Calculated properties

Compound; System; Functional; Remark; Transition-state energy (relative to the separated reactants) [eV]; Shift of the transition-state energy by the inhibitor (inhibited less uninhibited surface, each at its best site) [eV]
aminated (001) facet of monoclinic HfO2 with bridge sites occupied by NH2 at 3.8 groups/nm² and OH at 3.8 groups/nm²; "reaction O-H* + HfCl4 → O-HfCl3* + HCl at a full inhibitor layer of aniline (bound by aniline + NH2* → C6H6N* + NH3; 3.8 per nm²), less one molecule per cell,, A = 1.06 nm² per cell"; rev-vdW-DF2//r²SCAN+rVV10; "not checked against measurements; from a constrained structure, not a true saddle; the products lie above the transition state; the slab has a lower form"; -0.55; 0.29